Computed values

| compound | space group | system | method | remark | total magnetic moment per atom [μB/atom] |
|---|---|---|---|---|---|
| HfPdCu | - | (110)-oriented slab, about 7 Å thick, with Co for the outermost Cu | DFT-LDA | - | 0.18 |
| orthorhombic TiMn2Pt3 | Cmmm | - | r2SCAN+SOC | not the ground state; doubtful | 1.28 |
| tetragonal K2MnCl4Br2 (101) | I4/mmm | 22.6 Å film | HISS | - | 0.33 |
| MnAlTe4 | P2/m | - | r2SCAN+rVV10 | - | 0.45 |
| Ni5AuInCo | Immm | - | BEEF-vdW | - | 0.45 |
| tetragonal CoPd3Ni4 | I4/mmm | - | HISS | - | 0.75 |
| tetragonal VRu4Ge3 (100) | I4/mmm | 10.6 Å film | r2SCAN+D3(BJ)-ATM | - | 0.00 |
| CoBr2 | P-3m1 | - | r2SCAN meta-GGA | - | 1.00 |
| TiCo3 | - | (0001)-oriented slab, about 8 Å thick | DFT-LDA | - | 0.70 |
| GdScSb | P4/nmm | (100) surface, 8.6 Å film | DFT (PBEsol) | - | 2.51 |
| Pt5PdCo6 | Immm | - | DFT (PBEsol) | - | 1.11 |
| monoclinic Co2Pt2Ni3 (100) | C2/m | 4.0 Å film | DFT (PBEsol) | - | 1.03 |
| RuFeIr3 | - | (001)-oriented slab, about 10 Å thick (on the ordered crystal's own axes), with Co for the outermost Ir | DFT (PBEsol) | - | 0.55 |
| cubic TiVRhGa (110) | F-43m | 10.8 Å film | r2SCAN meta-GGA | - | 0.75 |
| orthorhombic FePd3Cu (100) | Cmcm | 7.8 Å film | DFT (PBEsol) | - | 0.83 |
| cubic HfFeIrGa (110) | F-43m | 6.5 Å film | HSE03 | - | 0.53 |
| Ni2PtF8 | - | (001)-oriented slab, about 8 Å thick (on the ordered crystal's own axes) | r2SCAN meta-GGA | not the ground state | 0.36 |
| orthorhombic URh2B2C | Fmmm | - | DFT (PBEsol) | - | 0.30 |
| K2IrCl2Br4 | C2/m | - | DFT (PBEsol) | - | 0.10 |
| cubic HfCoNiGa | F-43m | - | r2SCAN+rVV10 | - | 0.49 |
| hexagonal Ta2Fe3Ga | P63/mmc | - | DFT (PBEsol) | - | 0.72 |
| cubic Cs2OsCl6 (110) | Fm-3m | 10.8 Å film | AM05 | - | 0.22 |
| rhombohedral FeNi6 | R-3 | - | HSE06 hybrid DFT | - | 1.16 |
| trigonal Cr2SbTe6 | P-31m | - | HSE06 hybrid DFT | not the ground state | 0.55 |